formula, symmetry, theory, result
RbKAgH3, P21/m, r2SCAN shifted to the HSE06 gap, refractive index extrapolated to infinite wavelength 1.75; optical dielectric constant 3.06; real part of the complex refractive index at 589 nm 1.84; long-wavelength Δn 0.083; birefringence at a wavelength of 589 nm 0.142; Abbe number (νd) 10
Cs2HgPb, Cmcm, r2SCAN shifted to the HSE06 gap, refractive index extrapolated to infinite wavelength 3.53; optical dielectric constant 12.5; real part of the complex refractive index at 589 nm 2.33; long-wavelength Δn 0.916; birefringence at a wavelength of 589 nm 0.606; photon energy hν at the 1 per micron onset of direct absorption 0.75 eV
Ba4HfO12Ru3, No. 166, r2SCAN shifted to the HSE06 gap, refractive index extrapolated to infinite wavelength 2.85; optical dielectric constant 8.11; real part of the complex refractive index at 589 nm 2.03; long-wavelength Δn 1.155; birefringence at a wavelength of 589 nm 0.234; photon energy hν at the 1 per micron onset of direct absorption 1.43 eV
IrO9P3, No. 9, r2SCAN shifted to the HSE06 gap, refractive index extrapolated to infinite wavelength 1.73; optical dielectric constant 3.00; real part of the complex refractive index at 589 nm 1.75; long-wavelength Δn 0.037; birefringence at a wavelength of 589 nm 0.042; Abbe number (νd) 49